formula & space group & case & functional & remark & defect concentration at which κ$_{latt}$(300 K) is 50% below its defect-free value [per cm³] \\
\hline
ZnInGaO4 & R3m & Nb on Zn's site, ordered model, charge +3, no free-carrier scattering, averaged over directions & PBEsol (partly with r²SCAN force constants) + T-matrix and Boltzmann transport & the same calculation in r2SCAN missed its lab check on dopants that give free carriers; the defect's scattering is probably a little low; the real, disordered material conducts heat much less well & 5.4e+20 \\